[r2SCAN] Co2Ni2IrAl5 in C2/m: volume = 12.0 Å³/atom
[PBEsol] O₄PbSr₃ in Pm3̄m: volume = 16.9 Å³/atom
[PET-OMat-S (machine-learned potential)] Ge₄MoSi₄W₃ in Immm: volume = 14.5 Å³/atom
[PET-MAD-S 1.6+D3(BJ) (machine-learned potential)] ordered AtBr₂.₅Cl₀.₅ in Cm: volume = 34.9 Å³/atom
[HSE06] ordered AlP₀.₅Sb₀.₅ in Pmc2₁: volume = 24.5 Å³/atom
[MACE-MPA-0 (machine-learned potential)] SrCa3Ge2O8 in Amm2: volume = 12.5 Å³/atom
[PET-MAD-S 1.6 (machine-learned potential)] PdPtSe₂Te₂ in P2₁/c: volume = 22.3 Å³/atom
[PET-OMat-S (machine-learned potential)] MnNiCu2 in I-4m2: volume = 11.9 Å³/atom
[PBEsol] AgAuZr₂ in P4mm: volume = 19.3 Å³/atom
[r2SCAN] LuBiO3 in R3c: volume = 15.2 Å³/atom
[PBEsol] AgAs₂Na₅S₈ in Pm: volume = 25.4 Å³/atom
[r2SCAN] LiYS2 in I41/amd: volume = 20.6 Å³/atom